DFT results

* AlAuPd (Cmcm, orthorhombic): r2SCAN mean Bader basin volume (Pd) 19.0 Å³, mean Bader basin volume (Au) 21.3 Å³, mean Bader basin volume (Al) 5.6 Å³
* Fe2K9O7 (P213, cubic): r2SCAN+U mean Bader basin volume (K) 19.2 Å³, mean Bader basin volume (Fe) 12.6 Å³, mean Bader basin volume (O) 18.5 Å³
* N3H10PO2S (P-1, triclinic): r2SCAN+rVV10 mean Bader basin volume (P) 4.7 Å³, mean Bader basin volume (O) 18.0 Å³, mean Bader basin volume (N) 17.4 Å³, mean Bader basin volume (H) 2.8 Å³, mean Bader basin volume (S) 34.6 Å³
* UAgTlS3 (Cmcm, orthorhombic): r2SCAN+rVV10 mean Bader basin volume (Tl) 28.9 Å³, mean Bader basin volume (Ag) 18.7 Å³, mean Bader basin volume (U) 19.4 Å³, mean Bader basin volume (S) 26.4 Å³
* Cu2MgCa (Pnma, orthorhombic): r2SCAN mean Bader basin volume (Ca) 14.5 Å³, mean Bader basin volume (Mg) 10.3 Å³, mean Bader basin volume (Cu) 26.1 Å³
* In4Rh2YLa (Amm2, orthorhombic): r2SCAN mean Bader basin volume (La) 22.6 Å³, mean Bader basin volume (Y) 17.1 Å³, mean Bader basin volume (Rh) 23.3 Å³, mean Bader basin volume (In) 23.4 Å³
* Fe4NbZr5 (P4/mmm, tetragonal): r2SCAN mean Bader basin volume (Zr) 15.0 Å³, mean Bader basin volume (Nb) 23.3 Å³, mean Bader basin volume (Fe) 18.2 Å³
* B1 cesium hydride: r2SCAN+rVV10 mean Bader basin volume (Cs) 42.2 Å³, mean Bader basin volume (H) 19.7 Å³
* NiKCs2Br6 (P-3m1, trigonal): r2SCAN+U+rVV10 mean Bader basin volume (Cs) 37.3 Å³, mean Bader basin volume (K) 21.5 Å³, mean Bader basin volume (Ni) 11.0 Å³, mean Bader basin volume (Br) 37.0 Å³
* Sr2Pb3 (P4/mbm): r2SCAN mean Bader basin volume (Sr) 22.5 Å³, mean Bader basin volume (Pb) 43.2 Å³
* Mg2Ag9Zn (P4/mmm): r2SCAN mean Bader basin volume (Mg) 6.2 Å³, mean Bader basin volume (Ag) 19.9 Å³, mean Bader basin volume (Zn) 14.0 Å³
* Ir3Cu3S8 (R-3m, rhombohedral): r2SCAN mean Bader basin volume (Cu) 12.7 Å³, mean Bader basin volume (Ir) 15.1 Å³, mean Bader basin volume (S) 19.3 Å³